Calculated properties

tetragonal Tm₄IrHg₃ [#123], element: Ir / PBEsol, harmonic / single-axis r.m.s. vibration amplitude of iridium at 298 K calculated with the PBEsol functional: 0.134 Å